Ga3AlSb4 [Pc] by SevenNet-l3i5 (machine-learned potential) => formation enthalpy -0.1 eV per atom
Ru4PdNi3Si4 [Pm] by PET-OMat-S (machine-learned potential) => formation enthalpy -0.4 eV per atom
KLa2TaO6 [P4mm] by PBE => formation enthalpy -3.0 eV per atom
orthorhombic germanium difluoride (GeF₂) [P2₁2₁2₁, orthorhombic] by PET-MAD-S 1.6 (machine-learned potential) (remark: doubtful: it includes the strain energy of another functional's geometry) => formation enthalpy -2.2 eV per atom [lab value: formation enthalpy -157.35 kcal/mol (298 K)]
TaZr2N3 [I4/mmm] by PET-OMat-S (machine-learned potential) => formation enthalpy -1.5 eV per atom
cubic TlCdLaMoO₆ [F4̄3m, cubic] by PBE => formation enthalpy -1.8 eV per atom
rhombohedral CdZnGe₂O₆ [R3, rhombohedral] by r2SCAN => formation enthalpy -1.7 eV per atom
MgCd5S3Se3 [P3m1] by PBE => formation enthalpy -0.7 eV per atom
rhombohedral Ga₃AlO₆ [R3, rhombohedral] by SevenNet-l3i5 (machine-learned potential) => formation enthalpy -2.1 eV per atom
orthorhombic GaAl₂P₃ [Cmc2₁, orthorhombic], Cmc21 atomic arrangement with 44% mixed pairs by PBE+D3(BJ) (remark: doubtful: it includes the strain energy of another functional's geometry) => formation enthalpy -0.5 eV per atom
tetragonal CaPd₂P₂ [I4/mmm, tetragonal] by LDA (remark: doubtful: it includes the strain energy of another functional's geometry) => formation enthalpy -0.9 eV per atom
L10 PdZn [P4/mmm] by RPBE => formation enthalpy -0.5 eV per atom
orthorhombic AlInAu₂Sb₄ [P222, orthorhombic] by optB88-vdW => formation enthalpy 0.1 eV per atom
ScSb3Se3Te3 [Cm] by PBE+D3(BJ) => formation enthalpy -0.4 eV per atom
PbSi [I-4m2] by PET-OMAD-S (machine-learned potential) => formation enthalpy 0.5 eV per atom
monoclinic HfTi₃O₈ [Cm, monoclinic] by PBEsol => formation enthalpy -3.2 eV per atom
B2 ScAl by SevenNet-l3i5 (machine-learned potential) => formation enthalpy -0.5 eV per atom
tetragonal Li₄CaSe₂I₂ [P4/mmm, tetragonal] by PBE+D3 => formation enthalpy -1.5 eV per atom
trigonal VNbN₂ [P3̄m1, trigonal] by PBEsol => formation enthalpy -1.2 eV per atom
Ti8Si7Ge [P2/m] by vdW-DF-C09 (remark: doubtful: it includes the strain energy of another functional's geometry) => formation enthalpy -0.6 eV per atom
orthorhombic Er₂YCo [Pnma, orthorhombic] by PBE => formation enthalpy -0.2 eV per atom
Ga3N2P [P3m1] by PET-OMat-S (machine-learned potential) => formation enthalpy -0.3 eV per atom
InGaN2 [P3m1] by PBEsol (remark: doubtful: it includes the strain energy of another functional's geometry) => formation enthalpy -0.2 eV per atom
tetragonal CdPbO₂ [P4mm, tetragonal] by r²SCAN+rVV10 => formation enthalpy -1.1 eV per atom